Computed values

B1 MgO, -0.75% uniaxial strain along [110] | GLLB-SC | directionally averaged hole effective mass (harmonic mean) 0.963 m₀